DFT results

MN12-L predicts that Ge1 O1 Rb1 [I4/mmm] has a computed E_gap of 0.0 eV.
HSE06+D3(BJ) predicts that Fe1 Mg1 Se1 [P-3m1] has a computed E_gap of 0.0 eV.
PBEsol predicts that Ge1 Mo1 Si3 W1 [P4mm] (+2.25% (001) biaxial strain, out-of-plane dimension fixed) has a computed E_gap of 0.0 eV.
SCAN gives C18H10Cl2N2 [P21/c] a computed E_gap of 2.3 eV.
When unstrained ZnS (β (cubic)) is measured, the band gap is 3.6 eV (direct). HSE06 predicts that 15R-ZnS [R3m] (+1.5% uniaxial strain along [0001], other dimensions held) has a computed E_gap of 3.2 eV.
PBEsol gives Pt3Ni5 [R3m] (spins ferromagnetic) a computed E_gap of 0.0 eV.
In the lab, NiTi (austenite, Pm-3m) at ambient pressure shows a band gap of 0 eV (metallic, no gap). HSE06 predicts that B2 NiTi (under 4 GPa) has a computed E_gap of 0.0 eV.
B3PW91 predicts that Br1 Cu3 I2 [Imm2] has a computed E_gap of 2.8 eV.
As measured, As (grey amorphous) has a band gap of 1.2 eV (300 K). LDA+SOC gives gray As [R-3m] a computed E_gap of 0.0 eV.
HSE06 predicts that K2PdSe2 [Immm] has a computed E_gap of 1.7 eV.
rev-vdW-DF2 predicts that Ag2 As4 Ca3 Sn2 [P-3m1] (biaxially strained by -0.5% in the (0001) plane) has a computed E_gap of 0.0 eV.
HSE06 gives K2PbCl4 [C2/m] (+0.8% biaxial strain in the (001) plane) a computed E_gap of 4.3 eV.
HSE12s gives Co2 Sc4 Sn5 [C2/m] a computed E_gap of 0.0 eV.
N12 predicts that Bi1 Cu2 O2 Se2 Y1 [Cmm2] (under 10 GPa) has a computed E_gap of 1.4 eV.
DSH gives Al1 In3 N5 Sc1 [Imm2] (+3% (001) biaxial strain, out-of-plane dimension fixed) a computed E_gap of 1.5 eV.
r²SCAN gives Al1 O6 Pb2 Ta1 [I4/m] (constrained to the ScPb2TaO6 lattice) a computed E_gap of 3.1 eV.
revTPSS predicts that Fe1 Ni1 Pd2 [P2/m] (under 4 GPa) has a computed E_gap of 0.0 eV.
LAK predicts that Cu3Si2GeP6 [C2] has a computed E_gap of 0.0 eV.
r²SCAN gives Ag4 Cu1 Ni1 Sn2 [Pm] a computed E_gap of 0.0 eV.
PBEsol predicts that Cu2 Ir1 Ni1 [C2/m] (+2% (100) biaxial strain, out-of-plane dimension fixed) has a computed E_gap of 0.0 eV.
HSE06+D3(BJ) gives As3SeS2Cl3 [R3] a computed E_gap of 1.8 eV.
MS2 gives BaGeBr6 [Fm-3m] a computed E_gap of 1.2 eV.
r²SCAN gives Hf4 In1 Pt4 Sb2 Tl1 [I-4] a computed E_gap of 1.0 eV.
GW (G₀W₀@r2SCAN) predicts that K4CdCl6 (tetrapotassium cadmium hexachloride) [R-3c] (biaxially strained by +3% in the (0001) plane) has a computed E_gap of 6.8 eV.